Calculated properties

formula; space group; method; result
Rh₅CoCr₆; Immm, no. 71; r²SCAN; "nearest-neighbour Cr–Rh distance 2.59 Å; nearest-neighbour Cr–Co distance 2.60 Å"
HfTi3In4; Pmma; r²SCAN; "hafnium electric field gradient (V_zz) 11.4 ×10²¹ V/m²; asymmetry parameter η of the Hf EFG tensor 0.27; abs(C_Q) for Hf 933 MHz; highest Hf NQR frequency 198 MHz"
V₂FrSbO₈; P3̄, no. 147; r²SCAN; "nearest-neighbour V–O distance 1.61 Å; nearest-neighbour Sb–O distance 1.97 Å; nearest-neighbour Fr–O distance 3.26 Å"
VRuRh; P3m1; r²SCAN; "nearest-neighbour V–Rh distance 2.43 Å; nearest-neighbour V–Ru distance 2.43 Å; nearest-neighbour Ru–Rh distance 2.63 Å"
MnCu₂Rb₂Cl₆; C2/m, no. 12; r2SCAN+U+rVV10; electron band mass 0.47 m₀
caesium hexafluoronickelate(IV); Fm3̄m, no. 225; r2SCAN+U; ΔE_f -2.42 eV/atom
Hf2Ti4In2C; Immm; r²SCAN; ΔE_f -0.39 eV/atom
RuNiCsBr₆; P312, no. 149; HSE06; calculated E_g 1.96 eV
Mg₂Na₃SbS₆; C2/m, no. 12; r2SCAN shifted to the HSE06 gap; "static index of refraction (electronic only) 2.30; electronic contribution to the dielectric constant 5.28; refractive index at 589 nm 2.54; long-wavelength Δn 0.122; Δn at 589 nm 0.250; photon energy at which the direct absorption coefficient reaches 1 μm⁻¹ 2.25 eV"
NiY₂; C2/m, no. 12; r²SCAN; "Y 4d PDOS at E_F (states/eV/Y atom) 0.91; Ni 3d PDOS at E_F (states/eV/Ni atom) 0.29"
In₅Au₆; Cmmm, no. 65; r²SCAN; "Re(ε) at 633 nm -25; optical dielectric constant (imaginary part, 633 nm) 16"
Ra2CmRuO6; Fm-3m; r²SCAN; "effective density of states at the valence band edge at 300 K 6.5e+19 cm⁻³; energy separation to the next valence band of the same spin 0.00 eV; energy offset to the valence-band maximum of the other spin channel 0.27 eV"
Zn₅RhZr₆; Immm, no. 71; r²SCAN; "nearest-neighbour Zr–Rh distance 2.86 Å; nearest-neighbour Zr–Zn distance 2.86 Å"
UBaTlSe₄; I4mm, no. 107; r2SCAN+rVV10; m_e* in the ab plane 2.3 m₀
CrAsO4; I41md; r2SCAN+U; "nearest-neighbour As–O distance 1.77 Å; nearest-neighbour Cr–O distance 1.93 Å"
Au₃La₆N₂; I4/mmm, no. 139; r²SCAN; average volume per atom 27.1 A^3/atom
La₈P₃Te₄Se; R3̄m, no. 166; r2SCAN+rVV10; "Re(ε) at 633 nm 4.3; optical dielectric constant (imaginary part, 633 nm) 1.7"
Ce₃CaP₄; Cmmm, no. 65; r²SCAN; "ε_2^inter(3 eV) 9.5; ε_2^inter(5 eV) 8.4"
ZnCuTi; P6̄2m, no. 189; r²SCAN; site-projected magnetic moment of Ti 0.50 Bohr magnetons
Mo₄VTa₃; P4/mmm, no. 123; r²SCAN; "ε_2^inter(0.5 eV) 51; ε_2^inter(0.75 eV) 32; ε_2^inter(1 eV) 29; ε_2^inter(1.25 eV) 28; ε_2^inter(1.5 eV) 24; ε_2^inter(2 eV) 18"
Ag₂Te₃; Immm, no. 71; r2SCAN+rVV10; ΔE_f 0.05 eV/atom
GaV₄AsN₂; P6̄m2, no. 187; r²SCAN; "nearest-neighbour V–N distance 2.01 Å; nearest-neighbour V–As distance 2.55 Å; nearest-neighbour V–Ga distance 2.72 Å"
Y4Pt3Cu; Pmm2; r²SCAN; "mean Bader basin volume V_Bader of Y 15.7 Å³; mean Bader basin volume V_Bader of Pt 30.0 Å³; mean Bader basin volume V_Bader of Cu 23.6 Å³"
NiCu₆Y₂Ba₄O₁₅; Cm, no. 8; r2SCAN+U; elastic constant C46 0.0 GPa